Simulation summary

[ωB97M-V//r2SCAN+rVV10] α-cristobalite SiO2(101) surface with 4.9 Cl atoms per nm², reaction Cl* + Hf(MeCp)2Me(OMe) → OMe* + Hf(MeCp)2MeCl (Hf(MeCp)2Me(OMe) = methoxo(methyl)bis(methylcyclopentadienyl)hafnium), A = 1.63 nm² per cell (remark: r2SCAN+rVV10 missed its lab check on barriers; a higher saddle may lie on the way; an unconfirmed saddle): ΔE‡ (from the adsorbed state) = 0.76 eV, saddle-point energy relative to the isolated reactants = 0.01 eV
[r2SCAN+rVV10] amorphous WO3 with 4.1 × 10¹⁴ OH/cm² (model of W native oxide), reaction C5H13O3Si* + H2 → C5H14O3Si + H* at a full inhibitor layer of trimethoxy(propyl)silane (bound by Si(nPr)(OMe)3 + H* → SiC5H13O2* + CH4O; 2.0 per nm²), A = 1.46 nm² per cell (remark: this method missed its lab check on layers' densities and losses; one patch of a glass that a learned potential made; the adsorbed and transition states count from slightly different forms of the surface; the reference surface relaxed to a lower form): ΔE‡ (from the adsorbed state) = 2.09 eV